According to LAK, Mg₃Ag₂P₂S (space group No. 123) (at 8 GPa) has a density of electronic states g(E) within roughly 0.2 eV on either side of the Fermi level of 0.352 states/eV per atom.

According to LDA+U, Sr₂ReCdO₆ (space group No. 225) has a largest on-site spin moment of 0.391 μB.

According to r2SCAN+rVV10+SOC, ZrTaSe2Te2 (space group P-3m1) has a density of electronic states g(E) within roughly 0.2 eV on either side of the Fermi level of 0.465 states/eV per atom.

At the MS1 level, NaMoTl₂F₆ (space group No. 225) shows a largest on-site spin moment of 2.568 μB.